Simulation summary

r2SCAN-D4//PBE0-D3(BJ) predicts that the gas-phase reaction V(OEt)4 + H2O → V(OH)(OEt)3 + EtOH (remark: not checked against measurements) has a reaction enthalpy at 298 K of 15.1 kJ mol⁻¹.

RPBE//PBE0-D3(BJ) predicts that the gas-phase reaction Rh(EtCp)(CO)2 → Rh(CO)2 + EtCp (remark: not checked against measurements) has a reaction enthalpy at 298 K of 290.0 kJ mol⁻¹.

PBE0-D3(BJ)//ωB97X-D3(BJ) predicts that the gas-phase oxidative addition Ir(acac) + HCl → IrH(acac)Cl (acac: acetylacetonate) (remark: the same calculation in ωB97M-V missed its lab check on transition metals' reaction enthalpies) has an enthalpy of reaction at 298 K of -248.9 kJ mol⁻¹.

CCSD(T)//PBE0-D3(BJ) gives the gas-phase reaction Ag(NEt2) → AgH + EtN=CHMe (remark: not checked against measurements) a reaction enthalpy at 298 K of 34.6 kJ mol⁻¹.

r2SCAN-D4//ωB97X-D3(BJ) predicts that the gas-phase reaction WCl5 + Si(NH2)3 → WCl4 + SiCl(NH2)3 (second reactant: a molecular model of a K centre, which is a threefold Si with an unpaired electron; surface modeled: silicon nitride) (remark: not checked against measurements; the pair has a much lower bound form, so the molecule may stay on the site instead; strong spin-orbit coupling is left out) has an enthalpy of reaction at 298 K of -216.5 kJ mol⁻¹.

PW6B95-D3(BJ)//ωB97X-D3(BJ) predicts that the gas-phase reaction Ru(C2H5)Cp(CO) + Si(CH3)(OSiH3)3 → Ru(Si(OSiH3)3)(C2H5)(CH3)Cp(CO) (second reactant: a molecular model of a methyl; surface modeled: a low-k organosilicate) (remark: not checked against measurements) has an enthalpy of reaction at 298 K of 7.1 kJ mol⁻¹.

ωB97M-V//ωB97X-D3(BJ) predicts that the gas-phase reaction MoOF4 + B(OH)(OSiH3)2 → Mo(OB(OSiH3)2)(OH)F4 (second reactant: a molecular model of boron's hydroxyl; surface modeled: silica) (remark: not checked against measurements) has an enthalpy of reaction at 298 K of 39.1 kJ mol⁻¹, a molar Gibbs energy change on reaction at 100 °C and a pressure of 1 bar of 106.2 kJ mol⁻¹, a molar Gibbs energy change on reaction at 200 °C and a pressure of 1 bar of 125.0 kJ mol⁻¹, a molar Gibbs energy change on reaction at 300 °C and a pressure of 1 bar of 143.7 kJ mol⁻¹ and a molar Gibbs energy change on reaction at 400 °C and a pressure of 1 bar of 162.3 kJ mol⁻¹.

CCSD(T)//ωB97X-D3(BJ) predicts that the gas-phase addition WO2Cl2 + NH3 → WO(NH2)(OH)Cl2 (remark: not checked against measurements) has an enthalpy of reaction at 298 K of -1.8 kJ mol⁻¹.

CCSD(T)//ωB97X-D3(BJ) gives the gas-phase ligand exchange TaF5 + SiH2Cl2 → TaHF4 + SiHCl2F (remark: not checked against measurements) an enthalpy of reaction at 298 K of 26.5 kJ mol⁻¹.

PW6B95-D3(BJ)//ωB97X-D3(BJ) gives the gas-phase addition RuO4 + NH3 → RuO2(NH2O)(OH) (remark: not checked against measurements) an enthalpy of reaction at 298 K of -42.8 kJ mol⁻¹.

PW6B95-D3(BJ)//ωB97X-D3(BJ) gives the gas-phase addition pathway from WO2Cl2 + SiH4 to W(SiH3O)(OH)Cl2 (remark: not checked against measurements; strong spin-orbit coupling is left out) an enthalpy of reaction at 298 K of 19.8 kJ mol⁻¹.

r2SCAN+rVV10//PBE0-D3(BJ) gives the gas-phase reaction Hf(N(CH3)2)3Cp → Hf(N(CH3)2)2Cp + N(CH3)2 (remark: not checked against measurements) a reaction enthalpy at 298 K of 350.3 kJ mol⁻¹.

PW6B95-D3(BJ)//ωB97X-D3(BJ) gives RhCl(CO)2 + AlH3 → RhH(CO)2 + AlH2Cl (gas-phase ligand exchange) (remark: not checked against measurements) an enthalpy of reaction at 298 K of -79.7 kJ mol⁻¹.

r2SCAN-D4//ωB97X-D3(BJ) predicts that the ligand-exchange reaction Co(tmeda)Cl2(g) + AlH3(g) → CoH(tmeda)Cl(g) + AlH2Cl(g) (tmeda: tetramethylethylenediamine) (remark: not checked against measurements) has an enthalpy of reaction at 298 K of 12.7 kJ mol⁻¹.

PBE0-D3(BJ) gives the gas-phase reaction Zr(NMe2)3(NEtMe) → Zr(NHMe)(NMe2)3 + C2H4 (remark: not checked against measurements) a reaction enthalpy at 298 K of 101.2 kJ mol⁻¹ and a ΔS_rxn at 298 K and 1 bar of 177 J/(mol K).

PBE0-D3(BJ) gives the gas-phase reaction TaCl4(OMe) → TaHCl4 + HCHO (remark: not checked against measurements) a reaction enthalpy at 298 K of 244.7 kJ mol⁻¹ and a ΔS_rxn at 298 K and 1 bar of 154 J/(mol K).

CCSD(T)//PBE0-D3(BJ) predicts that the gas-phase reaction Hf(OMe)4 + H2S → Hf(OMe)3(SH) + MeOH (remark: not checked against measurements) has a reaction enthalpy at 298 K of 38.5 kJ mol⁻¹.

PBE0-D3(BJ) predicts that the gas-phase reaction Bi(OtBu)3 → Bi(OH)(OtBu)2 + Me2C=CH2 (remark: not checked against measurements) has a reaction enthalpy at 298 K of 64.1 kJ mol⁻¹ and a ΔS_rxn at 298 K and 1 bar of 192 J/(mol K).

r2SCAN-D4//PBE0-D3(BJ) predicts that the gas-phase reaction Ta(NMe2)5 + SiH4 → TaH(NMe2)4 + SiH3(NMe2) (remark: not checked against measurements) has a reaction enthalpy at 298 K of 24.9 kJ mol⁻¹.

PBE0-D3(BJ) predicts that the gas-phase reaction In(iPr-fmd)3 + NH3 → In(NH2)(iPr-fmd)2 + HiPr-fmd (iPr-fmd: N,N'-diisopropylformamidinato) (remark: not checked against measurements) has a reaction enthalpy at 298 K of 78.8 kJ mol⁻¹ and a ΔS_rxn at 298 K and 1 bar of 95 J/(mol K).

CCSD(T)//PBE0-D3(BJ) gives the gas-phase reaction SiMe3(NHSiMe3) + H2O → SiMe2(NHSiMe3)(OH) + CH4 a reaction enthalpy at 298 K of -112.6 kJ mol⁻¹.

r2SCAN-D4//PBE0-D3(BJ) predicts that the gas-phase reaction GaBr3 + HF → GaFBr2 + HBr has a reaction enthalpy at 298 K of 37.3 kJ mol⁻¹.

PBE0-D3(BJ) predicts that the gas-phase reaction Al(EtCp)I2 → Al(EtCp)I + I (remark: not checked against measurements) has a reaction enthalpy at 298 K of 307.5 kJ mol⁻¹ and a ΔS_rxn (298 K, 1 bar) of 139 J/(mol K).

ωB97M(2)//PBE0-D3(BJ) predicts that the gas-phase reaction TaCl5 + NH3 → TaCl4(NH2) + HCl (remark: not checked against measurements) has a reaction enthalpy at 298 K of 12.5 kJ mol⁻¹.